DFT results

DFT (PBEsol) predicts that NbRuCo2 (Pmm2) (-0.5% uniaxial strain along [100]) has a longest Nb bond length in the first coordination shell of 2.668 Å and an average transverse strain of 0.183 %. DFT (PBEsol) gives In₂Ga₂PBi₃ (No. 25) a volume per atom of 31.3 A^3/atom. DFT (PBEsol) gives CoRh2O4 (Fd-3m) (+1% biaxial strain in the (001) plane) (remark: doubtful: the gap is so narrow that the bands may be inverted) a conduction-band effective mass of 0.36 m_e. SevenNet-l3i5+D3(BJ) (machine-learned potential) gives Sc₃Ga₂AlN₆ (No. 8) (remark: without LO-TO splitting) an ω_max(Γ) of 683 cm^-1. DFT (r2SCAN) gives L10 NiCu (No. 123) (remark: doubtful) an electronic DOS in a window of about ±0.2 eV centered on the Fermi energy of 1.044 states/eV per atom. r2SCAN+D3(BJ) predicts that Ga₆Al₂TeSe₇ (No. 156) (-0.5% biaxial strain in the (10-10) plane) (remark: doubtful) has a conduction-band effective mass of 0.46 m_e. DFT (PBEsol) gives MgZrTiO₅ (No. 38) (remark: doubtful) a conduction-band effective mass of 2.83 m_e. DFT (LDA) predicts that SrPbAsI (No. 25) (at 1.5 GPa) has a volume per atom of 40.2 A^3/atom.